HSE06+D3(BJ) run on Hf2VSSe5 [P3m1, no. 156] (remark: doubtful: it includes the strain energy of another functional's geometry) finished: energy of formation = -1.30 eV per atom
PET-MAD-S 1.6 (machine-learned potential) run on AgBi2F8 [C2/m, no. 12] finished: bulk modulus = 51 GPa